Simulation summary

SiTiN2 [R-3m], Mn substituting for Ti, 1 in 7 / GGA-PBE / electronic DOS in a window of about ±0.4 eV centered on the Fermi energy: 0.252 states/eV per atom / spin polarisation near the Fermi level: 9.13 % / cell spin magnetic moment: 3.146 μ_B / highest spin moment of any atom: 3.447 μ_B
TiSTe, neutral missing tellurium atom in a sheet, supercell of 36 atoms at an in-plane biaxial strain of +3% / AM05 / electronic DOS in a window of about ±0.4 eV centered on the Fermi energy: 0.469 states/eV per atom / spin polarisation near the Fermi level: 12.30 % / cell spin magnetic moment: 1.378 μ_B / highest spin moment of any atom: 0.162 μ_B